1. Ge$_2$BiGaTe$_5$ (space group #160): r2SCAN+rVV10 cell parameter a 4.171 Å, c lattice constant 52.32 Å